Task: estimate the r2SCAN ΔSCF on r2SCAN+rVV10 geometries result for a C atom (in C12H33HfN4, which has no bond to the surface; bonded to 2 H, N and C; C-N 1.46 Å, C-C 1.51 Å) of reacted Hf(NEtMe)4 (turned into C12H33HfN4 (with H from the slab, with no bond to the surface)) on Ru(0001), with a full layer of H in fcc hollows (coverage 0.63 per nm²) (remark: not checked against measurements; other products may be lower).
Answer: initial-state part of the C 1s shift (relative to C bonded to 2 H, N and C in gaseous Hf(NEtMe)4, after adding the adsorbate-free surface's work function) 1.62 eV